Calculated properties

r²SCANh run on K7PbPdTa7O24 (R3m, no. 160) finished: theoretical fundamental gap including spin–orbit effects = 2.08 eV, theoretical density = 7.38 g/cm³, energy above the lowest-energy combination of other phases = 27 meV atom⁻¹
DFT-HSE06 run on AlTi4Ge2AsO16 (Pmma) finished: theoretical fundamental gap including spin–orbit effects = 2.79 eV
DFT-HSE06 run on Sr15PdTi16O48 (I4mm, no. 107) finished: theoretical fundamental gap including spin–orbit effects = 3.51 eV, theoretical density = 5.11 g/cm³, energy above the lowest-energy combination of other phases = 15 meV atom⁻¹
DFT-HSE06 run on Bi4AlGe4O14(AsO4) (P-1, no. 2) finished: theoretical fundamental gap including spin–orbit effects = 2.65 eV, theoretical density = 5.88 g/cm³, energy above the lowest-energy combination of other phases = 53 meV atom⁻¹
r²SCANh run on Cu12Zn6SnSi5Te12S12 (C2, no. 5) finished: theoretical fundamental gap including spin–orbit effects = 1.46 eV, theoretical density = 5.19 g/cm³, energy above the lowest-energy combination of other phases = 58 meV atom⁻¹
r²SCAN's bands with HSE06's correction to the gap (with spin-orbit coupling) run on rock-salt CaSe, temperature: 300, carriers: holes, doping: 19 finished: theoretical fundamental gap including spin–orbit effects = 2.82 eV [experiment: band gap = 3.85 eV (NaCl type, single crystal, 2 K, indirect, X conduction band to Γ valence band)]
r²SCANh run on Cu5InSi2Se8 (P1) finished: theoretical fundamental gap including spin–orbit effects = 1.02 eV, theoretical density = 5.38 g/cm³, energy above the lowest-energy combination of other phases = 18 meV atom⁻¹
DFT-HSE06 run on TlLa15In15RhO48 (P1, no. 1) finished: theoretical fundamental gap including spin–orbit effects = 2.52 eV, theoretical density = 7.32 g/cm³, energy above the lowest-energy combination of other phases = 8 meV atom⁻¹
r²SCANh run on In12Ga11Sn2P23 (Pmm2, no. 25) finished: theoretical fundamental gap including spin–orbit effects = 0.64 eV, theoretical density = 4.58 g/cm³, energy above the lowest-energy combination of other phases = 69 meV atom⁻¹
r²SCANh run on Sr4ZrTi3O12 (Pmmm, no. 47) finished: theoretical fundamental gap including spin–orbit effects = 3.32 eV, theoretical density = 5.20 g/cm³, energy above the lowest-energy combination of other phases = 26 meV atom⁻¹
HSEsol run on Mg11InSe8S4 (P1, no. 1) finished: theoretical fundamental gap including spin–orbit effects = 1.24 eV
r²SCANh run on PbY8Ta3O21 (C2, no. 5) finished: theoretical fundamental gap including spin–orbit effects = 1.68 eV, theoretical density = 6.77 g/cm³, energy above the lowest-energy combination of other phases = 19 meV atom⁻¹
DFT-PBEsol run on YHf6N9 (R-3, no. 148) finished: theoretical fundamental gap including spin–orbit effects = 1.44 eV
DFT-HSE06 run on Mg3ZrSn4I18 (P3, no. 143) finished: theoretical fundamental gap including spin–orbit effects = 2.05 eV, theoretical density = 4.30 g/cm³, energy above the lowest-energy combination of other phases = 7 meV atom⁻¹
r²SCAN+U run on Fe15In(CO3)16 (P-1, no. 2) finished: theoretical fundamental gap including spin–orbit effects = 0.48 eV
HSEsol run on TlMg11Se8S4 (P1, no. 1) finished: theoretical fundamental gap including spin–orbit effects = 1.05 eV, theoretical density = 3.38 g/cm³, energy above the lowest-energy combination of other phases = 81 meV atom⁻¹
DFT-HSE06 run on OsTe16S7O56 (Pm, no. 6) finished: theoretical fundamental gap including spin–orbit effects = 2.14 eV
DFT-HSE06 run on Li31Zr16N31 (Cm, no. 8) finished: theoretical fundamental gap including spin–orbit effects = 1.45 eV
r²SCANh run on Mg5Cd7Sn12As24 (C2, no. 5) finished: theoretical fundamental gap including spin–orbit effects = 0.80 eV, theoretical density = 5.14 g/cm³, energy above the lowest-energy combination of other phases = 0 meV atom⁻¹
DFT-HSE06 run on Hf5Ge2Si3O20 (I-4) finished: theoretical fundamental gap including spin–orbit effects = 7.00 eV
DFT-HSE06 run on LiY8Cu3P4O8 (P-3m1) finished: theoretical fundamental gap including spin–orbit effects = 1.22 eV
DFT-HSE06 run on PbTi7Sn8F48 (Fm-3m) finished: theoretical fundamental gap including spin–orbit effects = 1.71 eV
DFT-HSE06 run on Pb2Lu11Y11O36 (Pm) finished: theoretical fundamental gap including spin–orbit effects = 2.03 eV
DFT-HSE06 run on Al18AsN17 (Pmc2_1, no. 26) finished: theoretical fundamental gap including spin–orbit effects = 3.34 eV